Simulation summary

| crystal | case | theory | remark | transition level above valence band of 4H-SiC (+2/+1) [eV] | transition level above valence band of 4H-SiC (0/-1) [eV] |
|---|---|---|---|---|---|
| substitutional Si on the C site near the interface of SiO2 on the polar faces of 4H-SiC, model 3 | 3.0 Å into the 4H-SiC from interface 2, the C face, (000-1), of 4H-SiC against SiO2, at a site bonded to 4 Si | TASK | one site in one model; one charge is only metastable; the same calculation in HSE06 missed its lab check | -0.38 | 3.01 |